Calculated properties

At the DFT-HSE06 level, TlAlPo2 (I4/mcm) shows a computed smallest valence-to-conduction band gap at the same k-point of 0.693 eV.